Calculated properties

Compound, Space group, Case, experimental value, Method, Remark, Result
Al1 Ga1 In2 O6, P6̄m2, "Vac_O× (next to 1 Ga and 3 In), 30-atom cell", -, PBE0@PBE, doubtful, theoretical widest band gap in the vicinity of the Fermi level 1.519 eV
ordered Al₀.₂₅Ga₀.₇₅N, P3m1, -, -, PET-OMat-S (machine-learned potential), -, formation energy from the elements -0.8 eV/atom
ordered Sc₀.₅In₀.₅N, I4₁/amd, "(001) facet, 4.5 Å film", -, DFT (PBEsol), -, electron affinity (EA) 3.8 eV
rock-salt HfC, Fm3̄m, "(110) facet, 9.7 Å film", "HfC (phase not stated): mean surface energy = 1.825 J/m² (1773 K, multiphase equilibrium)", DFT-LDA, -, specific surface energy 4.1 J/m^2
Sr2InAl7, C2, "neutral Sr vacancy, 30-atom cell, from the pure elements", -, PET-MAD-S 1.6 (machine-learned potential), -, formation energy 2.9 eV
wurtzite AlN, -, -, "band gap = 6.2 eV (2H, direct)", DFT (PBE), -, theoretical energy band gap 4.2 eV
Ge1 Si1 W1, I4mm, "(100) facet, 8.1 Å film", -, DFT-LDA, doubtful: it includes the strain energy of another functional's geometry, specific surface energy 2.6 J/m^2
Ti4H5, P-42m, "neutral H vacancy (site 2 of 3), 36-atom cell, H-rich", -, MACE-MPA-0 (machine-learned potential), -, formation energy 1.1 eV
As2 Ca3 O8, R3̄m, -, As2 Ca3 O8 (R3c): formation enthalpy = -3330.5 kJ/mol (298 K), SevenNet-l3i5 (machine-learned potential), -, formation energy from the elements -2.2 eV/atom
ordered Cd₀.₇₅Hg₀.₂₅S, Pm, -, -, DFT (PBE), -, "calculated density 5.280 g/cm3; mean nearest-neighbor separation 2.565 angstrom; cell length a 6.846 angstrom; b lattice parameter 4.205 angstrom; c-axis lattice parameter 7.276 angstrom; ∠(a, c) of the conventional cell 90.01 deg"
Si2 Sr1, -, "(112̄0) thin film, about 10 Å thick", -, DFT (PBEsol), -, cell length a 5.036 angstrom; b lattice parameter 6.868 angstrom; mean nearest-neighbor separation 2.666 angstrom; thickness excluding van der Waals radii 8.399 angstrom
Ge1 Si3 Sn2, Imm2, "(100) facet, 8.2 Å film, hydrogen-capped", -, MACE-MPA-0 (machine-learned potential), -, γ (relative to bulk and molecular H₂) 0.188 J/m^2
C1 Ge1 Si2, Pmn2₁, "(100) facet, 5.1 Å film", -, DFT (PBEsol), -, electronic density of states near the Fermi level (within about 0.2 eV) 0.445 states/eV per atom
Sb2InGaSe4Te2, Cm, -, -, DFT-LDA, -, V/N 26 Å³/atom
Bi1 S3 Sb1, C2, "Vac_S× (next to 1 Bi and 1 Sb), 30-atom cell, from the pure elements", -, SevenNet-l3i5+D3(BJ) (machine-learned potential), -, formation energy 1.2 eV
As1 B2 Sb1, P3m1, "(112̄0) facet, 3.6 Å film", -, LAK, -, electron affinity (EA) 4.2 eV